When one Ne atom in amorphous phase of GeSe2 (static, min.-energy site, 1 cell, d(center–nearest atom) = 3.36 Å in pristine glass, min. contact d(Ne···Se) = 3.37 Å) is calculated with r²SCAN+rVV10 (remark: a learned potential made the glass), the neon partial charge from Bader analysis is -0.03 e, the maximum host-atom displacement is 0.03 Å and the glass-network distortion energy ΔE_dist is 0.00 eV.

We ran r²SCAN+rVV10 on one Ne atom in amorphous phase of ZrSiO4 (at one cell's bottleneck, in a ring of 2 Zr, 4 Si and 6 O atoms, centred 1.61 Å from the nearest atom of the undisturbed glass, closest contact Ne to O 2.32 Å, at the transition state) (remark: a learned potential made the glass) and found that its neon partial charge from Bader analysis is -0.04 e, its maximum host-atom displacement is 0.72 Å and its glass-network distortion energy ΔE_dist is 0.63 eV.